Simulation summary

| compound | case | functional | remark | nuclear quadrupole coupling constant C_Q of ²H [MHz] | η (EFG) |
|---|---|---|---|---|---|
| a-In-Zn-O (cation ratio In:Zn = 1:3) | H atom (neighbours Zn at 1.75 Å (which has 3 O), Zn at 1.78 Å (3 O), Zn at 2.18 Å (3 O); nearest O at 2.90 and 2.92 Å) at an O vacancy holding one H (charge +1; as H on metal; the missing O was bonded to 4 Zn; nearest metals Zn at 1.9 Å, Zn at 2.0 Å, Zn at 2.1 Å, Zn at 2.7 Å and Zn at 3.4 Å) | HSE06 on r2SCAN geometries | such values missed their lab check, which had only other elements; a learned potential made the glass; the sign means little, as η is near 1 | 0.034 | 0.95 |
| a-Ga-Zn-O (cation ratio Ga:Zn = 5:1) | H atom (of a hydroxyl; nearest O at 0.997 and 1.71 Å; its O has Ga at 1.86 Å (which has 5 O), Ga at 1.94 Å (5 O)) at interstitial H (charge +1; as a hydroxyl; nearest metals Ga at 2.3 Å, Ga at 2.3 Å, Ga at 2.5 Å, Ga at 3.3 Å and Ga at 3.3 Å) | HSE06 on r2SCAN geometries | such values missed their lab check, which had only other elements; a learned potential made the glass | 0.198 | 0.18 |